cubic Ti7Ga (Fm-3m) by r²SCAN -> maximum magnetic moment on an individual atom 0.60 Bohr magnetons, μ_0M_s 0.00 T, Fermi-level spin polarization magnitude 0.00 %, energy of the lowest non-ferromagnetic order relative to the ferromagnetic state -7 meV per magnetic atom